DFT results

trigonal TiW2 in P-3m1, trigonal, (11-20) slab, 8.9-Å-thick slab by EAM (force field) => surface energy 2.06 J m-2